Calculated properties

tetragonal Ca$_{5}$PdPt$_{4}$ (P4/mmm, No. 123) by r2SCAN → bare plasma frequency ω$_{pl}$ 3.55 eV, v$_{F}$,rms 7.15 ×10⁵ m/s, resistivity–mean free path product (ρλ) 30.3 ×10⁻¹⁶ Ω m², min. plasma freq. 3.30 eV, maximum plasma energy ħω_p 4.00 eV, product of resistivity and electron mean free path along the most favourable axis 27.2 ×10⁻¹⁶ Ω m²